crystal & symmetry & case & functional & cleavage energy E_cl [J/m^2] \\
\hline
InGaSe2 & Cm, No. 8 & two-dimensional crystal, 2-layer stack & PET-OMAD-S+D3(BJ) (machine-learned potential) & 0.48 \\